Q: What does r²SCAN give for GdSF in P4/nmm?
A: The total magnetic moment per atom is 2.33 μB per atom.

Q: What does HSE06 give for Mn2Sc in Fd-3m (remark: doubtful: the cell isn't fully relaxed)?
A: The total magnetic moment per atom is 2.01 μB per atom.

Q: What does LDA+U give for FeLa2LiO6 in R-3 (-0.75% uniaxial strain along [0001]) (remark: not the ground state)?
A: The total magnetic moment per atom is 0.30 μB per atom.

Q: What does r²SCAN+rVV10 give for CrBiCl6 in C2 (on the lattice of BiCrBr6)?
A: The total magnetic moment per atom is 0.38 μB per atom.

Task: estimate the PBEsol result for CuAu-I-type MnPt (+2.25% uniaxial strain along [100]).
Answer: total magnetic moment per atom 0.00 μB per atom

Q: What does r²SCAN give for MgNi3 in I4/mmm?
A: The total magnetic moment per atom is 0.37 μB per atom.

Task: estimate the MS-B86bl result for Hf2Mn4Al3 in P-3m1 (spins alternating (11-20) planes).
Answer: total magnetic moment per atom 0.00 μB per atom

Q: What does HSE06 give for VZrHf2Se8 in C2/m?
A: The total magnetic moment per atom is 0.12 μB per atom.

Q: What does r²SCAN give for BiVLuO in Pmma?
A: The total magnetic moment per atom is 0.00 μB per atom.

Task: estimate the BEEF-vdW result for MnV3Zn2O8 in R-3m.
Answer: total magnetic moment per atom 0.71 μB per atom

Q: What does HSEsol give for VNbO4 in Pmc2_1?
A: The total magnetic moment per atom is 0.33 μB per atom.

Q: What does r²SCAN give for Mn3Pt2PdNi2 in Pmmm?
A: The total magnetic moment per atom is 1.71 μB per atom.

Q: What does r²SCAN give for AuNi2Fe in R-3m (-0.75% biaxial strain in the (0001) plane)?
A: The total magnetic moment per atom is 1.11 μB per atom.

Q: What does r²SCAN+SOC give for PuIr3B2 in P6/mmm (+0.8% biaxial strain in the (0001) plane)?
A: The total magnetic moment per atom is 0.85 μB per atom.

Task: estimate the r²SCAN result for Ni6Mn2Co in C2/m (on the lattice of CoPd2Ni6).
Answer: total magnetic moment per atom 1.43 μB per atom

Task: estimate the HSE06 result for MnCuCo4Sn2 in P4/mmm (+1.5% biaxial strain in the (001) plane, other dimensions held) (remark: doubtful: it relaxed to a cell whose proportions differ from the given one's by over 8%).
Answer: total magnetic moment per atom 1.38 μB per atom

Q: What does HSE06 give for Al4CoMnO8 in F-43m (remark: not the ground state)?
A: The total magnetic moment per atom is 0.57 μB per atom.

Task: estimate the HSE06 result for PtCoGeSi in P4mm (on the lattice of PtTiGeSi).
Answer: total magnetic moment per atom 0.30 μB per atom

Q: What does HSE12 give for VCr3Cu2S8 in R-3m?
A: The total magnetic moment per atom is 0.66 μB per atom.

Q: What does HSE06 give for MnKOSe in P4/nmm (remark: not the ground state)?
A: The total magnetic moment per atom is 1.00 μB per atom.

Q: What does PBEsol give for AlFe2Ti in P4/mmm (-0.75% biaxial strain in the (100) plane)?
A: The total magnetic moment per atom is 0.13 μB per atom.
Experiment gives unstrained AlFe2Ti (phase not stated) a saturation moment per atom of 0.0275 μB (4.2 K).

Task: estimate the r²SCAN result for Al6ZnMgEu2 in C222 (+1.5% biaxial strain in the (100) plane).
Answer: total magnetic moment per atom 1.41 μB per atom

Q: What does PBEsol give for L21 InPd2Mn (+3% biaxial strain in the (001) plane, other dimensions held)?
A: The total magnetic moment per atom is 1.07 μB per atom.

Q: What does optB86b-vdW give for Fe5VTa4 in P4/mmm?
A: The total magnetic moment per atom is 0.45 μB per atom.

Q: What does TASK give for Ag2CrO2 in P-3m1 (spins parallel)?
A: The total magnetic moment per atom is 0.54 μB per atom.

Task: estimate the r²SCAN result for CrAsSiO in Pmmn (spins up-up-down-down).
Answer: total magnetic moment per atom 0.00 μB per atom

Task: estimate the OFR2 result for Pt2CoSc3 in P4/mmm (+0.75% biaxial strain in the (001) plane) (remark: doubtful).
Answer: total magnetic moment per atom 0.14 μB per atom

Task: estimate the PBEsol+SOC result for TiCoIrAl in P4222.
Answer: total magnetic moment per atom 0.24 μB per atom

Task: estimate the HSE06+D3 result for β-O in R-3m (+1% biaxial strain in the (0001) plane).
Answer: total magnetic moment per atom 1.00 μB per atom

Task: estimate the LDA result for CrZnRbF6 in P312.
Answer: total magnetic moment per atom 0.33 μB per atom

Task: estimate the optB86b-vdW result for Mn2S3 in R-3c.
Answer: total magnetic moment per atom 0.00 μB per atom

Task: estimate the LAK result for Co5AgAl6 in Cmmm.
Answer: total magnetic moment per atom 0.30 μB per atom